Calculations on FeCo4Ni8(110) surface in C2/m, No. 12 (9.5 Å slab) with HSE06 hybrid DFT (remark: doubtful: it includes the strain energy of another functional's geometry) yield a surface energy per unit area of 2.01 J/m2. Calculations on a sheet of PtNiS4 in P2/m, No. 10 (2-layer stack) with rMS-RPBEl yield an E_vac − E_VBM of 5.56 eV. Calculations on neutral Se on the S site (site 4 of 5) in Cd5ZnS5Se in Cm, No. 8 (periodic cell with 36 atoms) with RS-DDH yield a theoretical largest spacing between adjacent energy levels near the Fermi level of 2.374 eV and a theoretical gap between the highest occupied and lowest unoccupied levels of 2.374 eV. Calculations on Ti2ZrS3Se3 in R3, No. 146 with DFT-LDA (remark: doubtful: it includes the strain energy of another functional's geometry) yield an E_form of -1.35 eV atom⁻¹. With HSE06+D3, we obtain for a sheet of ZnPS3 in R-3, No. 148 (4-layer stack) a cleavage energy of 0.23 J/m2. With r²SCAN+D3(BJ)-ATM, we obtain for Te incorporated on the I sublattice (5-fold site) in KSnFI2 in P2_1/m, No. 11 (1 in every 12 substituted) a cell spin magnetic moment of 1 μB and a maximum local spin moment of 0.263 μB. Calculations on Ac incorporated on the Ba sublattice in barium yttrium oxide in Cmcm, No. 63 (1 in every 4 substituted) with HSE06 hybrid DFT yield a theoretical largest spacing between adjacent energy levels near the Fermi level of 4.048 eV and a theoretical gap between the highest occupied and lowest unoccupied levels of 0.000 eV. Calculations on the (101) surface of TiTa4Mo5 in P4/mmm (9.4 Å film) with HSE03 (remark: doubtful) yield an electronic density of states near the Fermi level (within about 0.2 eV) of 0.730 states/eV per atom. Calculations on PdGeS3 in C2/m, No. 12 with HSE06 hybrid DFT yield a theoretical largest spacing between adjacent energy levels near the Fermi level of 2.220 eV and a theoretical gap between the highest occupied and lowest unoccupied levels of 2.220 eV. With rVV10, we obtain for a sheet of Ca2MnI6 in P-31m, No. 162 (layer number N = 1) a maximum local spin moment of 4.540 μB. Calculations on Sn3AsTe2(001) surface in C2/m, No. 12 (19.7 Å slab) with DFT (PBEsol) yield a work function φ of 4.59 eV. Calculations on Sn incorporated on the Sc sublattice (site 2 of 3) in Sc3InN4 in Pmmn, No. 59 (1 in every 12 substituted) with HSE06 hybrid DFT yield a substitution energy E_sub of 5.57 eV.